DFT results

Formula	Symmetry	System	experiment	Functional	Remark	Result
Hg4MgS5	I-4m2	(001) face, top layer a half layer of Hg, then S and Mg, from the bulk band edges	-	r2SCAN+rVV10	-	electron affinity 5.41 eV
AgMg2InS4	I-42m, no. 121	cerium replacing silver	-	r2SCAN with HSE06 band edges	further charges may be stable	unpaired electrons (charge +2) 1; unpaired electrons (charge +1) 2
orthorhombic magnesium silicon nitride	-	-	density 3.12 g/cm³ (X-ray density, X-ray powder diffraction)	r²SCAN	-	energy above hull 0.0 meV/atom; cohesive energy 5.36 eV/atom; density 3.15 g/cm³
Ba2SeS	R-3m	V_{Se}	-	r2SCAN+rVV10 with HSE06 band edges	further charges may be stable	transition level above valence band (+2/+1) 1.65 eV; transition level below conduction band (+2/+1) 1.25 eV; transition level above valence band (+1/0) 2.87 eV; transition level below conduction band (+1/0) 0.03 eV
Rh2PrGe2	I4/mmm	(001) face, top layer Ge, then 2 Rh	-	r²SCAN	-	work function 4.60 eV
NiMgGeO4	Fd-3m	configurationally random alloy	-	r2SCAN+U	-	mixing energy -7.0 meV/atom; interaction parameter -0.099 eV per shared site; net spin moment 0.00 μB/atom; density 5.21 g/cm³; volume above Vegard's law -0.1 %
ZnCdTe2	P-4m2	H_{i}	-	HSE	-	transition level above valence band (+1/-1) 1.11 eV; transition level below conduction band (+1/-1) 0.71 eV
ZrHf7O16	I-4m2	(001) face, top layer 4 O, then 4 Hf, from the bulk band edges	-	r²SCAN	-	electron affinity 3.24 eV
NbMg2LaN4	Pmn2_1	Nb_{Mg}	-	HSE	-	transition level above valence band (0/-1) 3.27 eV; transition level below conduction band (0/-1) 0.23 eV
antiperovskite BiSr3N	-	Bi_{i}, Δμ at the growth limit of lowest defect ΔH_f	-	r2SCAN+rVV10 with HSE06 band edges	-	formation energy with Fermi level at valence band top (charge +1) 4.06 eV; formation energy with Fermi level at valence band top (charge -1) 4.43 eV
tetradymite-type Bi2Te2Se	-	V_{Te}	-	r2SCAN+rVV10 with HSE06 band edges	further charges may be stable	transition level above valence band (+2/0) 0.53 eV; transition level below conduction band (+2/0) 0.18 eV
Au2Ag4Ba3	C2/m	(001) face, top layer Ag, then Ba	-	r²SCAN	-	outer atoms move out from slab middle (Ag) -0.19 Å
indium oxyfluoride (InOF)	Fddd	(011) face, top layer a half layer of F, then O, from the bulk band edges	-	r²SCAN	-	ionization potential 7.19 eV
m-hafnium oxide	-	(Sr_{Hf}–Sc_{Hf}) defect complex	-	HSE	shallow levels aren't counted	lowest stable charge -3 e
Y2ZnSe4	Fd-3m	neutral Zn vacancy, Zn-rich	-	r2SCAN+rVV10	-	formation energy 3.29 eV
tetratin triphosphide (Sn4P3)	R-3m	-	-	r²SCAN	-	states at Fermi level with spin-orbit coupling 0.24 per eV per atom
AlZrAu2	Fm-3m	(111) face, top layer a half layer of Au, then Al	-	r²SCAN	-	work function 4.38 eV
ZrPbO4	I4_1/a	V_{Pb}	-	r2SCAN with HSE06 band edges	-	unpaired electrons (charge -4) 0.00
Ba3Zn4Ge4	Immm	(100) surface, ending in Ba3Zn4Ge4 over Ba3Zn4Ge4	-	r²SCAN	-	surface energy 0.86 J/m2
chalcopyrite-type zinc germanium phosphide	-	V_{Zn} migration, ion charge: 2, path: the easiest	-	HSE06 on a learned potential's paths	-	migration barrier 1.46 eV
scheelite-type barium molybdate	I4_1/a	Ba interstitial migration, ion charge: 2, path: the easiest that leads in all three directions	-	r2SCAN on a learned potential's paths	-	migration barrier in all three directions 0.88 eV
ScSr2SbO6	P2_1/c	W_{Sb}	-	r2SCAN with HSE06 band edges	further charges may be stable	transition level above valence band (0/-1) 4.52 eV; transition level below conduction band (0/-1) 1.19 eV
Ti8BiO7	Cmmm	neutral V_{Bi}, Bi-rich regime	-	r²SCAN	-	formation energy 0.72 eV
rutile germanium dioxide	P4_2/mnm	(Si_{Ge}–N_{O}) defect complex	-	HSE	N_O–Si_Ge(+4) has rearranged away from the named sites	net spin moment (charge +4) 1 μB
2H-molybdenum disulfide	-	(Ta_{Mo}–N_{S}) defect complex	-	HSE	-	binding energy (positive if they attract) (N_S(0) + Ta_Mo(-1) + h⁺ → N_S–Ta_Mo(0)) 0.35 eV; binding energy (positive if they attract) (N_S(0) + Ta_Mo(-1) → N_S–Ta_Mo(-1)) 0.07 eV; binding energy (positive if they attract) (N_S(-1) + Ta_Mo(-1) → N_S–Ta_Mo(-2)) -0.47 eV
CaSrO2	R-3m	(10-14) face, top layer CaSrO2, then CaSrO2, from the bulk band edges	-	HSE	-	electron affinity -0.24 eV
La3Ir0.125Nb0.875O7	Cmcm	configurationally random alloy	-	r²SCAN	-	mean nearest neighbour distances (Ir–O) 1.98 Å; mean nearest neighbour distances (Nb–O) 2.00 Å
Ru2Si	C2/m	(001) surface, ending in Ru over Ru and Si	-	r²SCAN	-	tensile surface stress averaged over directions 0.8 N/m
Al3Au2Sr	C2/m	(001) face, top layer a half layer of Sr, then Al	-	r²SCAN	-	work function 3.00 eV
Ti3AlC	Pm-3m	neutral Ti vacancy, Ti-rich	-	r²SCAN	-	unrelaxed formation energy 3.22 eV; change of net moment 0.0 μB
TiBa3S5	I4/mcm	(100) face, top layer Ba, then 2 S, from the bulk band edges	-	r2SCAN+rVV10	-	electron affinity 2.80 eV
TaTl2KBr8	P-1	-	-	r2SCAN+rVV10	-	nearest neighbours (Ta–Br) 2.48 Å; nearest neighbours (Tl–Br) 2.99 Å; nearest neighbours (K–Br) 3.24 Å